According to r²SCAN + spin-orbit coupling, C18H8B2N4O4 [P-1] has a magnitude of the valence-band spin splitting of 0.00 meV, a spin-splitting coefficient α_VB of 0.00 eV Å, a spin-orbit-induced spin splitting in the conduction band of 0.00 meV and a SOC-induced spin-splitting parameter α (conduction band) of 0.00 eV Å.
At the r²SCAN level, Hf2NbMn3 [Amm2] shows a number of 5d electrons per hafnium atom in filled states of 3.1, a centroid of the occupied Hf 5d PDOS (E_F = 0) of -1.68 eV, a number of 4d electrons per niobium atom in filled states of 4.5, a centroid of the occupied Nb 4d PDOS (E_F = 0) of -1.93 eV, a number of 3d electrons per manganese atom in filled states of 5.6 and a centroid of the occupied Mn 3d PDOS (E_F = 0) of -2.66 eV.
According to r²SCAN+rVV10, C14H8Mn2N12W [P-1] has a m_e* at 2° from a of 1.5 m_e and an electron effective mass m* along a direction tilted 10° from the reciprocal axis b* of 4.3 m_e.
According to HSE, ZnInGaTe2Se2 [C2] has a calculated minimum direct energy gap of 1.76 eV, a calculated E_g (with SOC) of 1.59 eV and a calculated minimum direct band gap with spin-orbit coupling of 1.59 eV.
According to r²SCAN, BaEu2Si3O10 [P21/m] has an avg. Bader vol. (Ba) of 25.2 Å³, an avg. Bader vol. (Eu) of 15.4 Å³, an avg. Bader vol. (Si) of 2.8 Å³ and an avg. Bader vol. (O) of 15.9 Å³.
At the r²SCAN level, TaNbW6 [Cmmm] shows an elastic modulus c44 of 152 GPa, an elastic modulus c55 of 115 GPa and an elastic modulus c66 of 115 GPa.
According to r²SCAN, TlAl(BO3)2 [R-3] has a splitting of the top two valence bands of 0.14 eV.
At the r²SCAN+U+rVV10 level, RbCdNiCl6 [C2] shows a shortest Ni–Cl bond length of 2.25 Å, a shortest Cd–Cl bond length of 2.53 Å and a shortest Rb–Cl bond length of 3.22 Å.
According to r²SCAN, TiCrRhZn [F-43m] has an average net Bader charge per Ti atom of 1.30 e, an average net Bader charge per Cr atom of 0.35 e, an average net Bader charge per Rh atom of -1.51 e and an average net Bader charge per Zn atom of -0.14 e.
According to r²SCAN, Rh6Zn2B [Fm-3m] has a zz component of the Rh electric-field-gradient tensor in its principal axis system of -4.32 ×10²¹ V/m², a (V_xx − V_yy)/V_zz at the Rh site of 0.00, a zz component of the Zn electric-field-gradient tensor in its principal axis system of 0.00 ×10²¹ V/m² and a zz component of the B electric-field-gradient tensor in its principal axis system of 0.00 ×10²¹ V/m².
At the r²SCAN+rVV10 level, RaBiO2Br [Cmcm] shows an average net Bader charge per Ra atom of 1.62 e, an average net Bader charge per Bi atom of 1.78 e, an average net Bader charge per O atom of -1.29 e and an average net Bader charge per Br atom of -0.81 e.
At the r²SCAN level, Be4B6O12S [I-43m] shows a splitting of the top two valence bands of 0.00 eV.
At the r²SCAN level, Hf5TiIn6 [Immm] shows a Ti-projected spin moment magnitude from a calculation with spin-orbit coupling of 0.76 μB.
According to r²SCAN, SrAg3In3 [Pmmn] has a number of 4d electrons per silver atom in filled states of 9.8, a centroid of the occupied Ag 4d PDOS (E_F = 0) of -5.17 eV, a number of 5s electrons per indium atom in filled states of 1.4, a centroid of the occupied In 5s PDOS (E_F = 0) of -5.44 eV, a number of 5p electrons per indium atom in filled states of 2.4 and a centroid of the occupied In 5p PDOS (E_F = 0) of -2.67 eV.
According to r²SCAN, Sc2Rh3Al [Cmmm] has a spectral width of the hyperbolic regime of 0.00 eV and a mean ε2 over 800–2500 nm (interband only, no Drude term) of 46.
At the r²SCAN+U shifted to the HSE06 gap level, Na2Sc2VO6 [C2/m] shows a refractive index extrapolated to infinite wavelength of 1.90, a high-frequency dielectric constant of 3.63, a RI at 589 nm of 1.95, a long-wavelength birefringence of 0.215, a birefringence at 589 nm of 0.240 and an Abbe coefficient of 27.
According to r²SCAN+rVV10, Pr7SiBr12 [R-3] has a plasma frequency of 1.22 eV, a root-mean-square Fermi velocity of 2.15 ×10⁵ m/s, a product of resistivity and mean free path of 77.1 ×10⁻¹⁶ Ω m², a ħω_p,min of 1.17 eV, a plasma frequency along the direction where it is highest of 1.24 eV and a ρ × λ (best axis) of 74.3 ×10⁻¹⁶ Ω m².
At the r²SCAN+U level, Tl2MnF5 [P4/mmm] shows a volume of 18.7 Å³ per atom.
According to r²SCAN+rVV10, C15H7NO3 [P21] has a zz component of the N electric-field-gradient tensor in its principal axis system of -6.06 ×10²¹ V/m², a (V_xx − V_yy)/V_zz at the N site of 0.21, a N quadrupolar coupling constant C_Q (absolute value) of 2.99 MHz and a max. NQR freq. (N) of 2.40 MHz.
At the r²SCAN level, LaPd6Cu6 [Immm] shows an unscreened Drude plasma frequency ħω_p of 4.01 eV, a lowest principal unscreened plasma frequency of 3.64 eV, a first (lowest) plasmon energy of 7.96 eV, a LSPR quality factor −ε′/ε″ (λ = 633 nm) of 0.24, an opaque-surface solar absorptance α_sol of 39 % and a T_lum (film thickness 10 nm) of 26 %.
At the r²SCAN level, Nb2V3Si [R-3m] shows an orbital-resolved DOS at E_F for Nb 4d (eV⁻¹ per Nb atom) of 0.61, an orbital-resolved DOS at E_F for V 3d (eV⁻¹ per V atom) of 0.99 and an orbital-resolved DOS at E_F for Si 3p (eV⁻¹ per Si atom) of 0.11.
According to r²SCAN+rVV10 shifted to the HSE06 gap, NaPb2PuCl8 [P2/m] has a refractive index extrapolated to infinite wavelength of 1.78, a high-frequency dielectric constant of 3.17, a RI at 589 nm of 1.81, a long-wavelength birefringence of 0.034, a birefringence at 589 nm of 0.035 and an Abbe coefficient of 39.
According to r²SCAN, SrTmCuSe3 [Cmcm] (remark: 4f levels left out) has a hull distance of 0.0 meV atom⁻¹ and a ρ_calc of 6.44 g cm⁻³.
According to r²SCAN, cupric molybdate-III has a zz component of the Cu electric-field-gradient tensor in its principal axis system of -14.3 ×10²¹ V/m², a (V_xx − V_yy)/V_zz at the Cu site of 0.05, a Cu quadrupolar coupling constant C_Q (absolute value) of 76.2 MHz, a max. NQR freq. (Cu) of 38.1 MHz, a zz component of the Mo electric-field-gradient tensor in its principal axis system of 11.3 ×10²¹ V/m² and a (V_xx − V_yy)/V_zz at the Mo site of 0.30.
According to r²SCAN, Sr3YB24 [Pmmm] has a DOS at the Fermi level of 0.047 per eV per atom.
According to r²SCAN, Cu2Cr3NbS8 [P2221] has a modulus of rigidity of 39.9 GPa, a Young's modulus (Y) of 105 GPa, a Poisson's ratio σ of 0.31, a ρ_calc of 4.28 g cm⁻³, an incompressibility K of 92.6 GPa and an elastic anisotropy (universal index) of 0.05.
At the r²SCAN level, Ta2Mn3Sn [P63/mmc] shows a DOS at the Fermi level of 0.55 per eV per atom.
According to HSE, CuAsBr [R-3m] has a calculated band gap of 0.06 eV.
According to r²SCAN, Au3GeSb [C2/m] has a zz component of the Ge electric-field-gradient tensor in its principal axis system of -4.97 ×10²¹ V/m², a (V_xx − V_yy)/V_zz at the Ge site of 0.06, a Ge quadrupolar coupling constant C_Q (absolute value) of 23.5 MHz, a max. NQR freq. (Ge) of 3.92 MHz, a zz component of the Sb electric-field-gradient tensor in its principal axis system of 9.58 ×10²¹ V/m² and a (V_xx − V_yy)/V_zz at the Sb site of 0.88.
According to r²SCAN, Mo3Pd2N [P4132] has an intensity reflection coefficient at 450 nm of 64 %, an intensity reflection coefficient at 550 nm of 65 %, an intensity reflection coefficient at 633 nm of 67 % and an intensity reflection coefficient at 650 nm of 67 %.
At the r²SCAN shifted to the HSE06 gap level, RbV2AsO8 [P-3] shows a refractive index perpendicular to the c axis at 589 nm of 1.93 and a real part of the refractive index for E ∥ c at 589 nm of 2.01.
At the r²SCAN+rVV10 level, CaBi2S4 [R-3m] shows a hull distance of 38 meV atom⁻¹, a cohesive energy (E_coh) of 3.80 eV per atom, a ρ_calc of 5.48 g cm⁻³ and a ΔE_f with SOC of -0.903 eV per atom.